crystal & system & theory & remark & lower limit on the imaginary-mode wavenumber at the TS [cm^-1] & ZPE correction to the transition-state energy, relative to the separated reactants [eV] \\
\hline
amorphous SiO$_{2}$ surface with an OH density of 4.1 nm⁻² & reaction O-H* + Ru(EtCp)(NC4H4) → O-Ru(EtCp)* + pyrrole (Ru(EtCp)(NC4H4) = (ethylcyclopentadienyl)(pyrrolyl)ruthenium), simulation cell cross-section 1.45 nm² & r2SCAN+rVV10 & one patch of a glass that a learned potential made; the slab has a lower form & 79 & 0.01 \\